rev-vdW-DF2 predicts that an antiparallel bilayer of HfS2 in AbC AcB stacking (sites lettered from the bottom, anions in capitals) (remark: not checked against measurements) has an electrostatic potential step (vacuum above minus below) of 47.2 mV, an interlayer shear mode of rigid layers of 13.4 cm-1, an interlayer breathing mode of rigid layers of 31.5 cm-1 and a mean electrostatic potential at the upper layer's atoms minus the lower's of 38.3 mV.
HSE gives Feᵢ in β-gallia (remark: a lower state may be missing; less sure for a partly filled d or f shell; a charge may not be stable; the carriers may be the host's own; the host's gap may be too narrow; this method missed its lab check) a transition level above valence band (+4/+3) of 0.01 eV and a transition level below conduction band (+4/+3) of 4.22 eV.
HSE gives polar orthorhombic HfO₂ (space group 29) with a cation-site Ce fraction of 25% (cell and ions relaxed to zero stress, single Hf₂₄Ce₈O₆₄ SQS cell, single-domain state, 1 along the long axis, 3 along P measured from the fluorite phase) (remark: not checked against measurements) an elastic constant C11 of 317 GPa, an elastic constant C22 of 402 GPa, an elastic constant C33 of 398 GPa, an elastic constant C23 of 145 GPa, an elastic constant C13 of 110 GPa and an elastic constant C12 of 137 GPa.
RPBE-D3//r2SCAN+rVV10 predicts that W(NtBu)2(NMe2)2 adsorbed on Si(110), with one H on each top Si atom (molecularly adsorbed at 0.60 per nm²) (remark: not checked against measurements) has an adsorption energy (negative if bound) of -0.64 eV.
GGA-PBEsol gives a single Mo adatom on TiN(111), with a full layer of O in the places of the next N, and H on one O in three (before reaction with the surface) (remark: the same calculation in r2SCAN+rVV10 missed its lab check; rests on an intact structure that is metastable against reacting with the surface; an idealized termination) a binding energy against the free atom (positive if bound) of 2.57 eV.
r2SCAN+rVV10 predicts that Cu adatom on Cu(110), ε_biax = −1.5% (remark: this method missed its lab check on metal adatoms) has an adsorption energy from the free atom (negative if bound) of -3.697 eV.
DD-PBE0 on r2SCAN geometries predicts that an extra Mg atom in amorphous SiOₓ with x = 1.5 (Fermi level at mid-gap) (remark: not checked against measurements; the glass is a bond-switching model; no lower charge was tried) has a most stable charge state of 0.00 e.
ωB97M-V/SMD//B3LYP-D4 gives Ge-Si bond breaking by HF₂⁻(aq) in SiGe modeled as a Ge(SiH₃)F₂-SiH₃ cluster (plus 3 explicit H2O, etchant conc. 1 M, proceeding associatively) (remark: this method missed its lab check) an electronic energy of the reactant complex relative to the separated reactants of -50.2 kJ/mol, an electronic energy of the first transition state relative to the separated reactants (Ge-O forms and 2 H transfers) of 9.7 kJ/mol, an electronic energy of the first intermediate relative to the separated reactants (adduct) of -26.5 kJ/mol, an electronic energy of the second transition state relative to the separated reactants (Ge-F forms, Ge-O breaks and H transfer) of -4.1 kJ/mol, an electronic energy of the second intermediate relative to the separated reactants (adduct) of -56.8 kJ/mol and an electronic energy of the third transition state relative to the separated reactants (Ge-F forms and H transfer) of 17.0 kJ/mol.
HSE gives a Ge dangling bond (backed by three Ge) with added Cl near the interface of Al2O3 on Ge(001) (0.5 Å into the Ge from interface 2, the lower (001) face of Ge against Al2O3) (remark: one site in one model; shallow levels aren't counted; a lower structure may be missing) a stable charge across the gap of Ge of 0.00 e.
r²SCAN predicts that LiCaGe2 [Pnma] (r2SCAN structure, axes b < a < c) has a product ρλ of resistivity and mean free path (constant mean free path, along a) of 37.4 ×10⁻¹⁶ Ω m², a product ρλ of resistivity and mean free path (constant mean free path, along b) of 17.7 ×10⁻¹⁶ Ω m², a product ρλ of resistivity and mean free path (constant mean free path, along c) of 50.1 ×10⁻¹⁶ Ω m² and a product ρλ of resistivity and mean free path (constant mean free path, from the conductivity's mean over directions) of 29.1 ×10⁻¹⁶ Ω m².
DFT-LDA gives anatase-type TiO₂ with Zr occupying 1 of the Ti sites in 8 formula units (monodomain epitaxial (101) film, misfit strain 0%, P4̄2m symmetry, ideal anatase cell setting, at 0 K and constant strain) (remark: the same calculation in r2SCAN+rVV10 missed its lab check) a permittivity between fields of ±1 MV/cm (normal to the film) of 56.8, a polarization induced by 1 MV/cm (normal to the film, in the stiffer sense) of 4.86 μC/cm² and an energy density stored at 1 MV/cm (normal to the film, in the stiffer sense) of 2.38 J/cm³.
HSE06 on r2SCAN geometries gives an H atom (neighbours Ga at 1.68 Å (which has 4 O), Zn at 1.79 Å (3 O); nearest O at 2.45 and 2.63 Å; H at 2.29 Å) at an O vacancy holding two H (charge 0; as two H on metals; the missing O was bonded to 2 Ga and 2 Zn; nearest metals Zn at 1.8 Å, Ga at 2.0 Å, Ga at 2.1 Å, Zn at 2.3 Å and Ga at 3.3 Å) in amorphous Ga-Zn oxide (Ga:Zn = 5:1) (remark: such values missed their lab check, which had only other elements; a learned potential made the glass) a quadrupole coupling C_Q of ²H of 0.075 MHz and a field-gradient asymmetry η of 0.11.
LAK on r2SCAN geometries gives an O atom (bonded to 1 Ga and 2 Zn; 3.06 Å from the defect) at interstitial H (charge -1; as H on metal; nearest metals Zn at 1.7 Å, Zn at 1.7 Å, In at 2.5 Å, Ga at 3.0 Å and Zn at 3.2 Å) in amorphous In-Ga-Zn oxide (In:Ga:Zn = 2:1:1) (remark: such values missed their lab check; a learned potential made the glass; usually not the lowest form at this charge) a quadrupole coupling C_Q of ¹⁷O of 3.98 MHz.
ωB97M-V//ωB97X-D3(BJ) predicts that the dissociation of Fe(CO)₃(NH₃)⁺ into Fe(CO)₃ and NH₃⁺ in the gas phase (remark: not checked against measurements; a ground state's spin is unsure) has a dissociation energy at 0 K of 5.25 eV.
r²SCAN gives an In atom (bonded to 5 O; 2.76 Å from the defect) at an O vacancy (charge 0; the missing O was bonded to 2 In and 2 Ga; nearest metals Ga at 1.8 Å, In at 1.8 Å, Ga at 2.2 Å, In at 2.8 Å and Ga at 3.5 Å) in In-Ga-O in the amorphous phase (In:Ga at. ratio 1:2) (remark: such values missed their lab check, which had only other elements; a learned potential made the glass; includes a lasting rearrangement of the glass) a quadrupole coupling C_Q of ¹¹⁵In of 465 MHz and a field-gradient asymmetry η of 0.55.
r2SCAN+rVV10//rev-vdW-DF2 gives surface-bound Ta(CH₃)₃Cl₂ on aluminum-terminated Al₃Ta(110) (remark: the same calculation in rev-vdW-DF2 missed its lab check on binding energies; an adsorbed state has a lower form, perhaps behind a barrier) a harmonic free energy of adsorption at 10 Pa (200 °C) of 0.71 eV, a harmonic free energy of adsorption at 10 Pa (300 °C) of 0.97 eV and a harmonic free energy of adsorption at 10 Pa (400 °C) of 1.22 eV.
transition-state theory on r2SCAN+rVV10 predicts that a single W atom adsorbed on Ru(0001) (remark: this method missed its lab check on barriers) has a rate per path of hopping in the easiest direction (25 °C) of 23 s⁻¹, a rate per path of hopping in the easiest direction (100 °C) of 3700 s⁻¹, a rate per path of hopping in the easiest direction (250 °C) of 1.3e+06 s⁻¹ and a rate per path of hopping in the easiest direction (400 °C) of 3.1e+07 s⁻¹.
transition-state theory on r2SCAN+rVV10 predicts that one NH3 molecule in amorphous C₉₆H₅₄ (a-C:H, [H] = 36 at.%) (passing through the 26-membered carbon ring at one cell's bottleneck, centered 1.48 Å from the nearest atom of the glass before gas insertion, closest approach N to H 1.78 Å) (remark: not checked against measurements; the glass is a bond-switching model; for the intact gas, which may also react with the glass; uncertain by an order of magnitude or more; a real film may be far more permeable) has a log10 of the permeability in mol/(m s Pa) (that cell's, dilute gas, 200 °C) of -42.7 and a log10 of the permeability in mol/(m s Pa) (that cell's, dilute gas, 400 °C) of -34.8.
r2SCAN+rVV10 gives AbA/CaC/AbA-stacked 3-layer MoS₂ (site order bottom to top, uppercase = anion, symmetric double-gate doping, Tel = 300 K, fixed ions, ΔV = V_vac(top) − V_vac(bottom), each extrapolated to the midplane of the outermost atoms) (remark: this method missed its lab check) an electrostatic potential step with 3×10¹³ electrons per cm² of 0.0 mV.
GGA-PBEsol predicts that the coherent Fe/TiC(100) film-substrate system, with Fe strained to the bare substrate (remark: the same calculation in r2SCAN+rVV10 missed its lab check on wetting) has an energy per atom to add monolayer 1 from the unstrained bulk metal (negative if it wets) of 1.21 eV, an energy per atom to add monolayer 2 from the unstrained bulk metal of -0.51 eV, an energy per atom to add monolayer 3 from the unstrained bulk metal of 0.29 eV, a change in surface energy from the first monolayer, against the bulk metal of 2.08 J/m² and a binding energy per atom of the first monolayer against free atoms (positive if bound) of 4.44 eV.
optB88-vdW//r2SCAN+rVV10 predicts that the reaction [C2H3O2]* + MoOF4 → F* + [C2H3O2]MoOF3 at a full inhibitor layer of acetic acid (bound by AcOH + OH* → C2H3O2* + H2O; 3.4 per nm²) on amorphous SiO₂ with 4.1×10¹⁴ OH/cm² (1.45 nm² periodic slab model) (remark: not checked against measurements; one patch of a glass that a learned potential made; the slab has a lower form) has a reaction energy (from the separated reactants to the adsorbed products) of -1.25 eV and a reaction energy (from the separated reactants to the separated products) of -0.10 eV.
rev-vdW-DF2//r2SCAN+rVV10 predicts that MoO2Cl2 adsorbed on a full inhibitor layer of 1,2-ethanedithiol (bound by ethanedithiol + OH* → C2H5S2* + H2O; 2.7 per nm²), less one molecule per cell, on amorphous Al₂O₃ with 7.2×10¹⁴ OH/cm² (1.11 nm² periodic slab model) (remark: not checked against measurements; one patch of a glass that a learned potential made; the slab has a lower form) has a molecular adsorption energy (negative if bound) of -1.31 eV.
CCSD(T)//ωB97X-D3(BJ) predicts that the gas-phase dissociation Hacnac → CH3NHC(CH2)CHC(O)CH3 + H (parent molecule: 4-methylamino-3-penten-2-one) (remark: not checked against measurements) has a bond dissociation energy at 0 K of 3.88 eV.
transition-state theory on HSE06-D3(BJ)//r2SCAN+rVV10 gives the reaction O-H* + MoCl5 → O-MoCl4* + HCl at a full inhibitor layer of ethanol (bound by EtOH + OH* → C2H5O* + H2O; 5.9 per nm²) on amorphous HfO₂ with 6.7×10¹⁴ OH/cm² (1.19 nm² periodic slab, gas held at 10 Pa) (remark: not checked against measurements; from a constrained structure, not a true saddle; one patch of a glass that a learned potential made; with estimated vibrations) a log10 of the reaction probability per collision (400 °C) of -7.1.